| compound | space group | system | functional | remark | magnetization M [Bohr magnetons per atom] |
|---|---|---|---|---|---|
| Cr3Fe3GeAs2 | P-62m | (10-10) surface, 20.4 Å film | PBEsol | - | 0.8 |
| Ba2NiF6 | - | (0001) film, about 9 Å thick (on the ordered crystal's own axes), with Ca for the outermost Ba | rVV10 | - | 0.2 |
| MnCsBr₃ | P6₃/mmc | (101̄0) surface, slab thickness = 19.6 Å | HISS | not the ground state | 1.0 |
| Mn2PtAl3 | P4/mmm | - | BEEF-vdW | - | 0.5 |
| Mn₄CrNb₅ | P4/mmm | (110) surface, slab thickness = 8.6 Å | r2SCAN | - | 0.5 |
| PtLa | - | film with its surfaces parallel to the (110) planes, about 13 Å thick, with samarium in place of the outermost lanthanum | r2SCAN | - | 1.0 |
| Rb2NiBr5 | I4mm | (100) surface, 14.9 Å film | HISS | - | 0.1 |
| IrMn₃ | Pm3̄m | (111) surface, slab thickness = 6.2 Å | r2SCAN | doubtful | 3.3 |